Computed values

At the transition-state theory on r²SCAN+rVV10 level, a single Au adatom on bare CoSi2(111), ending in a Si-Co-Si trilayer (remark: this method missed its lab check on barriers; a lower route may have been missed) shows a hopping rate per path in the easiest direction at 25 °C of 3400 s⁻¹, a hopping rate per path in the easiest direction at 100 °C of 270000 s⁻¹, a hopping rate per path in the easiest direction at 250 °C of 4.1e+07 s⁻¹ and a hopping rate per path in the easiest direction at 400 °C of 6.7e+08 s⁻¹.
At the DFT (r2SCAN) level, Nb solute atom at the Σ3 (112) symmetric tilt grain boundary about [1$\bar{1}$0] in fcc Cu (1 solute atom per 0.63 nm²) (remark: this method missed its lab check) shows a segregation energy at the preferred site with respect to the substitutional position in bulk Cu (negative = exothermic) of -0.37 eV.
At the r²SCAN+rVV10 on r²SCAN geometries level, Sn interstitial in a-Ta$_{2}$O$_{5}$ (averaged over the lowest-energy site in each cell) (remark: not checked against measurements; a learned potential made the glass) shows a (4+/2+) CTL above the VBM of 1.57 eV.
At the r²SCAN+rVV10 level, a shorted capacitor of wurtzite Al$_{0.67}$Sc$_{0.33}$N (0001) on W(110) and under Al(111) (8 cation planes thick, ordered alloy with zigzag chains of the rarer cation, bcc W and fcc Al strained to fit the film, abrupt single-domain model) (remark: not checked against measurements; an electrode reconstructed; such voltages were far off in lab checks, mostly with the wrong sign) shows a built-in potential at zero displacement field (top minus bottom electron barrier) of -0.13 V.
At the ωB97X-D3(BJ) level, the gas-phase ligand exchange Sb(N(CH$_{3}$)$_{2}$)3 + Al(CH$_{3}$)$_{3}$ → Sb(N(CH$_{3}$)$_{2}$)2(CH$_{3}$) + Al(N(CH$_{3}$)$_{2}$)(CH$_{3}$)$_{2}$ shows an entropy of reaction at 298 K and 1 bar of 6.1 J/(mol K) and a zero-point energy correction to the reaction enthalpy of 5.3 kJ/mol.
At the DFT (PBEsol) level, Au_6/1T-PtSe$_{2}$ (monolayer) (lowest-energy structure found, unreacted with the surface) (remark: the same calculation in r2SCAN+rVV10 missed its lab check) shows a cluster binding energy per atom vs. separated adatoms on the surface (positive = bound) of 0.95 eV, a detachment energy of one atom to an isolated adatom of 1.50 eV, an energy per atom relative to the bulk metal of 1.09 eV, a per-atom atomisation energy of the adsorbed cluster into gas-phase atoms, leaving the clean slab of 2.64 eV, a dissociation energy into adsorbed 4-atom and 2-atom clusters of 1.98 eV and a dissociation energy into adsorbed 3-atom and 3-atom clusters of 1.83 eV.
At the RPBE//r²SCAN+rVV10 level, the reaction 1/2 F2(g) → F(surface) on F-covered Rh(100) at a coverage of 27.9 F atoms/nm², starting from the clean surface (1.15 nm² supercell) (remark: r2SCAN+rVV10 missed its lab check; a rebuilt layer, which a real surface needn't reach; its electronic state is in doubt; r2SCAN+rVV10's magnetism here may be an artefact) shows an avg. reaction energy, zero to current coverage of -1.88 eV and an average ΔE of reaction over the coverage range from 20.9 per nm² to the present coverage of -1.64 eV.
At the RPBE level, an O₂Si≡Si• centre near the SiO$_{2}$/Si(001) interface, model 2 (0.9 Å into the amorphous SiO2 from interface 1, total charge 0, reaction: Si-F → bare Si + F in a nearby bond) (remark: one path at one site in one model; the end is hardly a minimum; not checked against measurements) shows a reaction energy of 3.11 eV.